First-principles data

vdW-DF2 run on MgRh2S4 (space group Fd-3m) finished: V/N = 20 Å³/atom
r2SCAN run on RuNi3Si2 (space group P-6m2) finished: V/N = 11 Å³/atom